Computed values

formula & space group & case & theory & remark & result \\
\hline
AlP & F-43m & Cu on Al's site at the Al core of the 30° Shockley partial, Burgers vector 1/6⟨112⟩, line along ⟨110⟩, glide plane (111), core structure: glide set, with its core atoms paired along the line, one defect per 15.5 Å of line & dielectric-dependent r²SCAN hybrid on r²SCAN geometries & the same calculation in r2SCAN missed its lab check in Si & binding energy to the dislocation, positive if they attract, Fermi level 55% of the way up the gap, charge 0 at the core and -1 in the bulk 2.02 eV \\
the aqueous cleavage of the Si-Si bond of SiH2(SiH3)-SiH3 (a cluster model of silicon) by OH⁻ & - & 4 further explicit waters, etchant at 1 mol/L, associative path & LC-ωPBE-D3(BJ)/SMD//B3LYP-D4 & this method missed its lab check; the change with temperature is unreliable & decadic logarithm of the Eyring–Polanyi rate per bond in s⁻¹ at 80 °C with etchant at 1 mol dm⁻³ 1.1 \\
the transition state of the gas-phase ligand exchange NbCp(CO)4 + Al(CH3)3 → Nb(CH3)(CO)4 + Al(CH3)2Cp & - & singlet path & ωB97X-D3(BJ) & - & unsigned imaginary frequency ν_i 64 1/cm; d(Nb–Al) of the additional bond between the reactants 2.83 Å; MBO of the extra Nb–Al bond between the two reactants 0.19; d(Nb–C) of the additional bond between the reactants 2.41 Å; MBO of the extra Nb–C bond between the two reactants 0.52; net charge of the first reactant fragment from Hirshfeld population analysis 0.09 e \\
reaction Ni(acac)2(g) + 1/3 Si3H8(g) → NiSi(s) + 2 Hacac(g) + 1/3 H2(g) & - & Hacac: acetylacetone (enol), acac: acetylacetonate & optB88-vdW//rev-vdW-DF2 & this method missed its lab check, putting depositions too far uphill & reaction energy without zero-point or thermal corrections -1.43 eV; reaction Gibbs energy at 200 °C with all gaseous species at partial pressures of 1 bar -2.08 eV; reaction Gibbs energy at 300 °C with all gaseous species at partial pressures of 1 bar -2.22 eV; reaction Gibbs energy at 400 °C with all gaseous species at partial pressures of 1 bar -2.36 eV \\
(2×1) Si(100) with Cl on every dimer atom, one each & - & etch step (*Si)SiCl3 + Br(g) → *Si• + SiBrCl3(g) (Br• breaking the last Si-Si back bond; once the site has reacted with 2 Cl2), 1.18 nm² cell & rev-vdW-DF2//r²SCAN+rVV10 & not checked against measurements; includes the strain of a crowded layer; its electronic state is in doubt; without the halogen atom's spin-orbit coupling & energy of the adsorbed products relative to the separated reactants, before desorption -3.94 eV \\
amorphous Ga-Zn oxide (Ga:Zn = 5:1) & - & mean spectrum of 8 random O atoms, defect-free, quenched sample 7, 1 eV broadening, energy scale calibrated to ZnO's measured peak & LAK with a full core hole on r²SCAN geometries & not checked against measurements; a learned potential made the glass & O K-edge absorption cross section at the 1st of 2 peaks 0.89 Mb; O K-edge absorption cross section at the 2nd of 2 peaks 0.87 Mb \\
cubic AlRh & No. 221 & vacancy-mediated La diffusion, on Rh's site, paired with a vacancy of Rh, rich limits set by the pure elements or spontaneous vacancies, ignoring other compounds & r2SCAN & this method missed its lab check; may not be converged with the cell's size; an upper bound; diffusion in real samples may be far faster & Q with thermal equilibrium vacancies (Rh-rich limit) 4.49 eV; Q with thermal equilibrium vacancies (Al-rich limit) 2.70 eV \\
amorphous phase of As2Se3 & - & reaction As-Se + HCl → As-Cl + H-Se of one molecule with one As-Se bond, at one 2.43 Å bond picked for a low transition state and for a low product, with the attacked As bonded to 3 Se, and the leaving Se to 2 As at an angle of 88° to the bond & PBE0-D3(BJ) on r²SCAN+rVV10 geometries & a learned potential made the glass; the highest of 2 saddles; a higher saddle may lie on the way & theoretical electronic gap of the cell at k = 0 in the transition state (TS) 2.48 eV \\
4H-CSi & No. 186 & Mg–Sc defect pair (Mg_Si–Sc_Si), 4H polytype, charge +1, spin 2, on the hexagonal site of Si and the quasi-cubic site of Si, about Cs symmetry & PBEsol on HSE06 geometries & the ground state is unsure; not a gapped ground state in this method & summed spin population Σρ(C) 3.47 electrons; summed spin population Σρ(Mg) 0.13 electrons; summed spin population Σρ(Sc) 0.14 electrons; summed spin population Σρ(Si) 0.27 electrons \\
Ti(CH3)Cl2* dissociation into TiCl2* and CH3* on the Si/Ti-terminated Ti5Si3(0001) surface & - & - & harmonic transition-state theory on rev-vdW-DF2 & this method missed its lab check on barriers; the program warned about an electronic state & log10(k_1/s⁻¹), forward step, T = 200 °C 6.2; log10(k_1/s⁻¹), forward step, T = 300 °C 7.2; log10(k_1/s⁻¹), forward step, T = 400 °C 8.0; log10 k_b (s⁻¹ per site, unit coverages) at 300 °C 2.5 \\
wurtzite InN & P63mc & Er on In's site, with chemical potentials relative to the elements of 0 eV for Er and 0 eV for In & r²SCAN with HSE06 band edges & an unsure finite-size correction; the guest's 4f shell is frozen; not checked against measurements & defect formation energy at the valence band maximum (q = 0) -3.17 eV; E_form (E_F at midgap) -3.17 eV \\
pre-reaction complex of the gas-phase protolysis Si(CH3)(OH)3 + H2O → Si(OH)4 + CH4 & - & singlet & ωB97X-D3(BJ) & - & H-C bond distance (bond that forms during the reaction) 4.39 Å; hydrogen-carbon bond order from Mayer analysis for the bond that the reaction forms 0.00 \\
non-crystalline In–Ga–Zn oxide with [In]:[Ga]:[Zn] = 1:1:4 & - & O atom (of a hydroxyl; neighbours Zn at 2.07 Å (which has 5 O), In at 2.25 Å (4 O), In at 2.27 Å (6 O); H at 0.984 Å; 0.98 Å from the defect) at an O vacancy holding two H (charge +2; as one H on metal and a hydroxyl; the missing O was bonded to 2 In and 2 Zn; nearest metals In at 1.9 Å, Zn at 2.1 Å, Zn at 2.2 Å, Ga at 3.1 Å and In at 3.2 Å) & LAK ΔSCF on r²SCAN geometries & a learned potential made the glass; without the cell's charged background, about 0.2 eV higher per unit of positive charge & ΔE_B(O 1s) with respect to the pristine-film O average 1.00 eV \\
the aqueous cleavage of the Hf-O bond of Hf(OH)3-OAl(OH)2(H2O) (a cluster model of doped or mixed HfO2) by F⁻ & - & 3 further explicit waters, etchant at 1 mol/L, a path on which the metal first binds the new group & PBE0-D3(BJ)/SMD//B3LYP-D4 & this method missed its lab check; the metal has fewer neighbors than in many solids, so may react far more easily than its film; the metal may hold too few waters; ωB97M-V's barriers on metals are below measured ones; forms with a further bridge, which can be much lower, were left out & overall free-energy barrier ΔG‡ (25 °C, largest climb from the reactants or any earlier minimum) 53.0 kJ/mol; decadic logarithm of the Eyring–Polanyi rate per bond in s⁻¹ at 25 °C with etchant at 1 mol dm⁻³ 3.5 \\
(100)-oriented NiO with a clean surface & - & etch step SF4(g) → F (on 1 Ni) + SF3 (on 2 Ni and 1 O), with the surface's Ni-O parted (SF4 breaking its S-F bond), 1.38 nm² cell & RPBE//r²SCAN+rVV10 & not checked against measurements; no Hubbard U; the adsorbed state is a chemically bound adduct; the path starts from an adduct & adsorption energy of the unreacted molecule (negative = exothermic) 0.18 eV \\
sixfold-coordinated site on the α-AlF3 (01-12) surface & - & reaction Al* + F* + Zn(C2H5)2(g) → Al(C2H5)* + ZnF(C2H5)(g) at a top Al atom (originally bonded to 6 F), 1.92 nm² cell & HSE06-D3(BJ)//r²SCAN+rVV10 & not checked against measurements & reaction energy of the ligand uptake step 0.81 eV \\
monoclinic O2Zr & No. 14 & C–Ga defect pair (C_O–Ga_Zr), charge -3, on the O site with 4 Zr at 2.15 to 2.27 Å, atom: Zr with 6 O at 2.07 to 2.31 Å and 1 C at 2.18 Å, 2.2 Å from the defect & r²SCAN ΔSCF & such values missed their lab check, which had only other elements & Zr 3d core-level binding energy shift from the defect-free crystal -1.63 eV; Zr 3d initial-state CLS vs. defect-free bulk -1.27 eV; final-state relaxation contribution to the Zr 3d BE shift from the perfect-lattice value -0.36 eV \\
cleavage of the Sn–O bond by H2O2 (O–O bond retained) in water for the Sn(OH)F2-OSn(OH)3 cluster model of SnO2 & - & 3 further explicit waters, etchant at 1 mol/L, a path on which the metal first binds the new group & ωB97M-V/SMD//B3LYP-D4 & this method missed its lab check; rough, as its top isn't a saddle; the metal has fewer neighbors than in many solids, so may react far more easily than its film; the metal may hold too few waters; ωB97M-V's barriers on metals are below measured ones; forms with a further bridge, which can be much lower, were left out & ΔG‡(25 °C, largest rise from reactants or any earlier minimum, incl. off-path) 58.7 kJ/mol; decadic logarithm of the Eyring–Polanyi rate per bond in s⁻¹ at 25 °C with etchant at 1 mol dm⁻³ 2.5 \\
AlFI2 on the Al-terminated (10-11) surface of Ni2Al3 & - & - & detailed balance with unit sticking on optB88-vdW//rev-vdW-DF2 & the same calculation in rev-vdW-DF2 missed its lab check on binding energies & log10 of the rate constant for desorption in s⁻¹ at 200 °C -12.6; log10 of the rate constant for desorption in s⁻¹ at 300 °C -7.5; log10 of the rate constant for desorption in s⁻¹ at 400 °C -3.9 \\
wurtzite GaN & No. 186 & Pt interstitial (Pt_i), charge +1, spin 1/2, about C1 symmetry, nucleus: Ga with 4 N at 1.90 to 1.95 Å, 3.63 Å from the atom with the most spin & HSE06 & the isotropic part lacks core polarization & ⁶⁹Ga A-tensor eigenvalue of least magnitude -20.9 MHz; intermediate-magnitude principal value of the ⁶⁹Ga hyperfine tensor -24.0 MHz; ⁶⁹Ga principal hyperfine coupling constant (largest in magnitude) -25.1 MHz \\
hydroxyl-covered m-HfO2(-111) with terminal OH at 2.3/nm², bridging OH at 2.3/nm² and H2O at 2.3/nm² & - & surface Hf atom (bonded to 6 O; 2.3 Å below the adsorbate-free surface's top heavy atom) beside intact adsorbed Hf(NMe2)4, coverage 0.76 per nm² & r²SCAN on r²SCAN+rVV10 geometries & at best metastable, as a reacted form is lower; a bond of the surface opens & initial-state Bader charge of Hf (no core hole) 2.62 e; Bader charge on core-ionised Hf, counting the hole's positive charge 2.74 e \\
gaseous AsMe2(NEtMe) & - & name: (ethylmethylamino)dimethylarsine & ωB97M-V//ωB97X-D3(BJ) & - & N(2p) character of the hole left by vertical ionisation 68 %; C(2p) character of the hole left by vertical ionisation 14 %; H(1s) character of the hole left by vertical ionisation 11 %; √⟨r²⟩ of the orbital emptied upon vertical ionization 1.7 Å \\
Al(C2H5)3* ⟶ Al(C2H5)2* + C2H5* on Al/Ni-terminated NiAl(110) with an iPr-amd areal density of 1.2 per nm² & - & 1.64 nm² cell, iPr-amd: N,N'-diisopropylacetamidinate & r²SCAN+rVV10//rev-vdW-DF2 & the same calculation in rev-vdW-DF2 missed its lab check on clean surfaces' barriers; an earlier saddle may be higher & transition-state energy relative to the gas-phase reactant -0.69 eV \\
In2O3 (amorphous) & - & O atom (bonded to 4 In; 2.60 Å from the defect) at an O vacancy with one H 3.8 Å away (charge -1; as H on metal; the missing O was bonded to 3 In; the metals nearest to the vacant site are In at 1.8 Å, In at 1.9 Å, In at 2.2 Å, In at 3.5 Å and In at 3.5 Å) & LAK on r²SCAN geometries & such values missed their lab check; a learned potential made the glass; it may ionize in a larger cell; metals trap two of the electrons, and in HSE06 such forms are almost never as stable as charge +1 & oxygen-17 quadrupolar coupling C_Q -3.29 MHz \\